Calculated properties

Calculations on a neutral Te vacancy defect (Vac_Te) in Al2CaTe4 in I422, No. 97 with r²SCAN with the RPA's correction yield a RPA-corrected tellurium vacancy formation energy of 2.74 eV.